{"formula": "white tin (tin)", "case": "+2% equibiaxial strain in (001), other strain components zero", "xc": "r2SCAN", "(ρλ)_ab [10⁻¹⁶ Ω m²]": 8.253, "ρλ along the c-axis [10⁻¹⁶ Ω m²]": 9.933, "mean in-plane stress σ∥ (positive = tensile) [GPa]": 2.414}
{"formula": "D022 TiAl3", "sg": "I4/mmm", "xc": "LAK", "DOS near EF (about ±0.2 eV) [states/eV per atom]": 0.386, "average Fermi velocity [10⁵ m/s]": 5.232}